Computed values

Compound	Symmetry	Functional	Result
magnesium iodate	P21	DFT-r2SCAN	EFG tensor eigenvalue Vzz for Mg 0.57 ×10²¹ V/m²; (Vxx − Vyy)/Vzz at the Mg site 0.77; size of the Mg NMR quadrupolar coupling CQ 2.76 MHz; highest-frequency Mg NQR line 0.759 MHz
La3Pt2Ag2Ge4	Immm	DFT-r2SCAN	electronic density of states at the Fermi level N(EF) 0.59 per eV per atom
KTl5Cl6	C2/m	r2SCAN+rVV10	distance to the convex hull 32 meV atom⁻¹; cohesive energy per atom 3.08 eV/atom; ρ_calc 5.53 g/cc; E_form (SOC) -1.288 eV/atom
cubic CsFeO2	-	DFT-r2SCAN	mean Fe spin magnetic moment including the spin polarization it induces 4.51 μB
Ti2FeB2	P4/mbm	DFT-r2SCAN	mean atomic volume 10.2 Å3/atom
Ni2NbBO6	Pnma	DFT-HSE06	computed band gap 4.41 eV
cesium tellurite	P321	r2SCAN+SOC	r2SCAN band gap with spin-orbit coupling 3.87 eV
BaAgAs2	Cmcm	r2SCAN+rVV10	R at λ = 450 nm 34 %; R at λ = 550 nm 34 %; R at λ = 633 nm 42 %; R at λ = 650 nm 45 %
Li2LaNpO2Se2	P4mm	r2SCAN shifted to the HSE06 gap	computed offset of the absorption onset above the band gap 0.26 eV; photon energy at which the direct absorption coefficient reaches 10 μm⁻¹ 3.07 eV; 589 nm absorption coefficient due to k-conserving transitions 0.00 per μm; limiting efficiency of a 0.5-micrometre-thick solar cell based on the direct absorption spectrum 11.7 %
SrNi2TeO6	R3	r2SCAN+U	elastic constant C15 -13.6 GPa
Sc6GaP2Se3	C2/m	DFT-r2SCAN	elastic constant C46 -10.7 GPa
Ba2CaWN4	Pmmn	DFT-r2SCAN	b-axis hole mass mh,b 0.74 m₀; hole effective mass along the c axis 3.1 m₀; hole effective mass along a 4.9 m₀
Sr3GeS4	Pmm2	r2SCAN+SOC	r2SCAN band gap with spin-orbit coupling 1.43 eV
Cu6Zn3Ge	P21/m	DFT-r2SCAN	partial DOS of Cu 3d states at EF per eV and Cu atom 0.076; partial DOS of Zn 3d states at EF per eV and Zn atom 0.007; partial DOS of Ge 4s states at EF per eV and Ge atom 0.085; partial DOS of Ge 4p states at EF per eV and Ge atom 0.36
BaRhIn2	Cmcm	DFT-r2SCAN	Im ε_inter at ħω = 0.5 eV 49; Im ε_inter at ħω = 0.75 eV 36; Im ε_inter at ħω = 1 eV 32; Im ε_inter at ħω = 1.25 eV 27; Im ε_inter at ħω = 1.5 eV 16; Im ε_inter at ħω = 2 eV 13
Dy	Im-3m	DFT-r2SCAN	partial DOS of Dy 5d states at EF per eV and Dy atom 2.01
Ti5VPd4	P4/mmm	DFT-r2SCAN	electronic density of states at the Fermi level N(EF) 0.87 per eV per atom
NiCu4Ga	C2/m	DFT-r2SCAN	elastic constant C11 240 GPa; elastic constant C12 141 GPa; elastic constant C13 110 GPa; elastic constant C22 208 GPa; elastic constant C23 145 GPa; elastic constant C33 250 GPa
Sc2CSb	R-3m	DFT-r2SCAN	mean atomic volume 18.1 Å3/atom
Na2PaS3	C2/m	DFT-r2SCAN	mean atomic volume 23.7 Å3/atom
BaNiGa3	Cmcm	DFT-r2SCAN	free-carrier plasma energy without interband screening 4.01 eV; minimum Drude plasma frequency over polarization directions 3.53 eV; energy of the lowest plasmon mode 11.79 eV; LSPR quality factor −ε′/ε″ (λ = 633 nm) 0.58; solar absorptance of an opaque sample 36 %; visible light transmission (VLT) through a 10 nm film 34 %
Zr2CoNi9	P4/mmm	DFT-r2SCAN	minimum cobalt–nickel bond distance d_min 2.46 angstrom; closest Ni–Ni contact distance 2.46 angstrom; minimum zirconium–nickel bond distance d_min 2.59 angstrom
LaFe10Si2	Immm	DFT-r2SCAN	La 5d orbital occupancy per atom 2.7; occupied La 5d band center relative to the Fermi level -2.72 eV; La 4f orbital occupancy per atom 0.2; occupied La 4f band center relative to the Fermi level -1.86 eV; Fe 3d orbital occupancy per atom 6.8; occupied Fe 3d band center relative to the Fermi level -2.56 eV
LuAgOTe	P4/nmm	DFT-r2SCAN	average Bader volume of Ag 18.6 Å³; average Bader volume of Lu 13.6 Å³; average Bader volume of O 12.8 Å³; average Bader volume of Te 33.9 Å³